We ran PBEsol on the band of the antisymmetric deformation of CH3 bonded to Si (6 modes per cell) at the reacting site after the step O-H* + SiMe3(NMe2) → O-SiMe3* + HNMe2 on amorphous Al2O3 with 7.2 OH/nm² (1.1 nm² surface cell) (remark: not checked against measurements; one small patch, and a learned potential made the glass; the product may have lower forms; rough, from few k-points) and found that its infrared intensity per cell, sum of the two in-plane polarizations is 10 km/mol. We ran r²SCAN on the superlattice intrinsic stacking fault on (111) in Al3Sc [Pm-3m] (with a shift of 1/3[-1-12], under 2% compressive biaxial strain in the plane) (remark: this method missed its lab check) and found that its planar fault energy is 279 mJ/m². When a defect pair of a vacant O site and B replacing Si in Si2N2O [No. 36] (charge 0, spin 1/2, about C1 symmetry, nucleus: N with 3 Si at 1.72 to 1.73 Å, 1.73 Å from the atom with the most spin) is calculated with HSE06, the N_p↑ − N_p↓ in the atom's PAW sphere is 0.042 electrons. When the band of the torsion of CH3 bonded to C (mixed with the torsion of CH3 bonded to N; one mode per cell) at the reacting site after the step Hf(NEtMe)4 → Hf(NEtMe)3* + NEtMe* on adsorbate-free β-Si3N4(0001) surface (1.5 nm² surface cell) is calculated with r²SCAN+rVV10 (remark: not checked against measurements; the product may have lower forms; less sure, as it couples to atoms that were held), the per-cell infrared absorption intensity for light polarized normal to the surface is 1.1 km/mol. When an O vacancy with added Cl near the interface of amorphous SiO2 on amorphous InGaZnO4 (model 2) (0.5 Å into the amorphous InGaZnO4 from interface 2) is calculated with HSE06 (remark: one site in one model; the defect moves or rebonds away from this site; a lower structure may be missing; includes a wider rearrangement of the stack; not checked against measurements), the dissociation energy for release of a free Cl atom, E_F = E_VBM of a-InGaZnO4 is 0.50 eV, the detachment energy of chlorine as a free atom when the Fermi level lies at midgap of amorphous InGaZnO4 is 1.81 eV and the E_bind of Cl (isolated-atom reference, positive = stable against loss of the atom), E_F at the amorphous InGaZnO4 CBM is 3.12 eV. We ran r²SCAN on r²SCAN+rVV10 geometries on a free-standing (101) film of 4 cation layers cut from anatase (I41/amd) TiO2 (in-plane lattice relaxed, with areas as cut, bare) (remark: not checked against measurements) and found that its E_surf (mean of both faces) is 0.7 J m⁻² and its vacuum-level difference ΔE_vac between the two sides (absolute value) is 0.00 eV. When polar orthorhombic (Pca21) Hf0.5Zr0.5O2 with N on 1.56% of the anion sites and F on 1.56% of the anion sites (unstressed, disorder represented by a single Hf16Zr16O62NF quasirandom cell) is calculated with PBEsol (remark: not checked against measurements), the one third of the trace of the optical dielectric tensor is 5.34. When the surface reaction TiCl4* + H* → TiCl3* + HCl* on the Si-terminated (111) surface of C54 TiSi2 is calculated with harmonic transition-state theory on RPBE//rev-vdW-DF2, the log10 of the forward reaction rate per site in s⁻¹ at unit coverages and 200 °C is 2.8, the log10 of the forward reaction rate per site in s⁻¹ at unit coverages and 300 °C is 4.7, the log10 of the forward reaction rate per site in s⁻¹ at unit coverages and 400 °C is 6.0 and the log10 of the reverse rate constant in s⁻¹ at 300 °C, per site at unit coverages is 6.3.